r2SCAN+rVV10 run on HfZrMoN2 (Cm) finished: calculated bandgap energy = 0.00 eV
r2SCAN+rVV10 run on AlB2N3 (P63/m) finished: cell length a = 4.676 Å, c = 6.537 Å, density = 2.431 g/cm³, nearest-neighbor distance averaged over all atoms = 1.513 Å
r2SCAN+D3(BJ) run on BrCdI (P63mc), under 4 GPa finished: calculated minimum direct energy gap = 2.755 eV
PET-OMAD-S (machine-learned potential) run on tantalum phosphide (P63/mmc) finished: V/N = 18.9 Å³ per atom
LAK run on Rb2GeBr2I2 (I4/mmm), +2% biaxial strain in the (001) plane finished: electron band mass = 0.24 m_e
r²SCAN run on AlCu2Fe4Hf4In3Rh2 (Fmm2), under biaxial strain of +0.5% in the (001) plane finished: magnetic moment per atom = 0.19 Bohr magnetons per atom
GGA-PBEsol run on Bi2O8TaV (P2/c) finished: V/N = 14.9 Å³ per atom
r2SCAN+SOC run on C18H4Cl4N4S4 (P-1), at 2 GPa (remark: doubtful) finished: electron band mass = 1.42 m_e
r²SCAN run on AgBiSe4Si (C2), ordered variant in C2 finished: relative energy vs. I-4 ordering = 10.86 meV/atom
PBEsol+DMFT run on BiF9Fe2 (P321), with the lattice vectors of BiCo2F9 finished: calculated bandgap energy = 5.36 eV
GGA-PBEsol run on CuLi5O2Te (P4/mmm) finished: minimum optical phonon frequency ω_min at the Γ point (imaginary modes negative) = 112.2 cm-1
GFN1-xTB (tight binding) run on Ag6Sn (R-3m) finished: stiffness matrix element C11 = 174.4 GPa, stiffness matrix element C12 = 111.1 GPa, stiffness matrix element C13 = 88.66 GPa, stiffness matrix element C33 = 193.1 GPa, stiffness matrix element C44 = 4.01 GPa
rev-vdW-DF2 run on beta-indium monoselenide (P63/mmc) finished: V/N = 30.1 Å³ per atom
GGA-PBEsol run on YIn3C3 (P63/mmc) finished: directionally averaged hole effective mass (harmonic mean) = 0.164 m_e, modulus of rigidity (Hill average) = 81.33 GPa, polycrystalline Young's modulus (Hill) = 199.7 GPa, stiffness matrix element C11 = 262.9 GPa, stiffness matrix element C12 = 88.49 GPa
rVV10 run on HfCl4 (P2/c), +2% biaxial strain in the (001) plane finished: calculated bandgap energy = 3.83 eV
rev-vdW-DF2 run on CuTa2Sb3 (P-4m2) finished: mean density of states in a window of roughly ±0.2 eV centred on EF = 0.560 states/eV per atom